Calculated properties

With PBEsol, we obtain for Tm<sub>2</sub>PdPtAs<sub>2</sub> (space group P-4m2) a heat of formation of -0.91 eV/atom.

Calculations on TiIrRhCd (space group F-43m) with PET-MAD-S 1.6 (machine-learned potential) yield a heat of formation of -0.54 eV/atom.

With HSE06, we obtain for Nb2Ir2GaBi (space group I-42d) a heat of formation of -0.57 eV/atom.

Calculations on Co2AgCu3Al2 (space group R3m) with PBEsol yield a heat of formation of -0.07 eV/atom.

Calculations on Hf<sub>2</sub>Si (space group I4/mcm) with BEEF-vdW yield a heat of formation of -0.74 eV/atom. In the lab, it shows a formation enthalpy of -190 kJ/mol, or -0.65 eV/atom (298 K).

With WC, we obtain for YScCu2O2Se2 (space group P4mm) (remark: doubtful: it includes the strain energy of another functional's geometry) a heat of formation of -1.99 eV/atom.

With HSE06, we obtain for Zn<sub>2</sub>Al<sub>2</sub>N<sub>2</sub>SO (space group Pm) (remark: doubtful: it includes the strain energy of another functional's geometry) a heat of formation of -1.18 eV/atom.

With HSE06, we obtain for CsKCa<sub>2</sub>As<sub>2</sub> (space group P4mm) a heat of formation of -0.95 eV/atom.

With WC, we obtain for ZnSnCl<sub>6</sub> (space group P312) a heat of formation of -0.95 eV/atom.

Calculations on C<sub>20</sub>H<sub>8</sub>I<sub>2</sub>Mn<sub>2</sub>O<sub>8</sub>S<sub>2</sub> (space group P-1) with r²SCAN+rVV10 yield a heat of formation of -0.36 eV/atom.

Calculations on Hf<sub>4</sub>ZrN<sub>4</sub> (space group I4/m) with r²SCAN-L (remark: doubtful: it includes the strain energy of another functional's geometry) yield a heat of formation of -1.71 eV/atom.

With PBEsol, we obtain for CoMo<sub>2</sub>Si<sub>2</sub> (space group C2/m) a heat of formation of -0.41 eV/atom.

Calculations on GeMnSe<sub>4</sub> (space group C2/m) with optPBE-vdW yield a heat of formation of -0.31 eV/atom.

With r²SCAN, we obtain for Ru<sub>3</sub>Sn<sub>4</sub> (space group R-3m) a heat of formation of -0.06 eV/atom.

With SevenNet-0 (machine-learned potential), we obtain for RuFeZn<sub>4</sub> (space group Pmmm) a heat of formation of 0.02 eV/atom.

With HSE06+D3(BJ), we obtain for W2MoS5Te (space group P3m1) (remark: doubtful: it includes the strain energy of another functional's geometry) a heat of formation of -0.82 eV/atom.

Calculations on Mg<sub>6</sub>Zn<sub>4</sub>CdSi (space group Cmmm) with PET-MAD-S 1.6 (machine-learned potential) yield a heat of formation of -0.04 eV/atom.

Calculations on Ca2TiS2Se2 (space group I4/mmm) with PBEsol yield a heat of formation of -1.59 eV/atom.

With r²SCAN, we obtain for UO<sub>2</sub>F<sub>2</sub> (space group R-3m) (remark: doubtful: it includes the strain energy of another functional's geometry) a heat of formation of -3.49 eV/atom. Experimentally, it has a formation enthalpy of -3.4163 eV/atom (298.15 K).

Calculations on Nb<sub>2</sub>FeZn (space group P4/mmm) with RPA@r²SCAN (remark: doubtful: it includes the strain energy of another functional's geometry) yield a heat of formation of 0.02 eV/atom.

Calculations on In2Ga2AsSb3 (space group R-3m) with PBEsol yield a heat of formation of 0.00 eV/atom.

With PBEsol, we obtain for Rb<sub>2</sub>SnPo<sub>2</sub> (space group Ibam) a heat of formation of -0.55 eV/atom.

Calculations on AgCu<sub>4</sub>NiSn<sub>2</sub> (space group Pmm2) with PBEsol yield a heat of formation of -0.02 eV/atom.

Calculations on Cd2TlAlCl4 (space group Cm) with SCAN+rVV10 (remark: doubtful: it includes the strain energy of another functional's geometry) yield a heat of formation of -1.09 eV/atom.

Calculations on Cs<sub>3</sub>RhClF<sub>5</sub> (space group Cm) with r²SCAN yield a heat of formation of -2.45 eV/atom.

Calculations on B<sub>2</sub>PN (space group I-42d) with PBEsol yield a heat of formation of -0.52 eV/atom.

Calculations on MgIn<sub>2</sub>Se<sub>4</sub> (space group I-4) with LDA (remark: doubtful: it includes the strain energy of another functional's geometry) yield a heat of formation of -0.74 eV/atom.

Calculations on V<sub>2</sub>GaB (space group P6<sub>3</sub>/mmc) with HSE06 yield a heat of formation of -0.47 eV/atom.

Calculations on La<sub>2</sub>NiZn<sub>3</sub> (space group Pmm2) with rMS-RPBEl (remark: doubtful: it includes the strain energy of another functional's geometry) yield a heat of formation of -0.32 eV/atom.

Calculations on C<sub>10</sub>H<sub>12</sub>N<sub>2</sub>O<sub>4</sub> (space group P-1) with r²SCAN+D3(BJ) yield a heat of formation of -0.42 eV/atom.

Calculations on ZrNiZnSi2 (space group I-4m2) with r²SCAN yield a heat of formation of -0.56 eV/atom.

With HSE06, we obtain for MgZn<sub>3</sub>Hg<sub>2</sub>Te<sub>6</sub> (space group C2) a heat of formation of -0.56 eV/atom.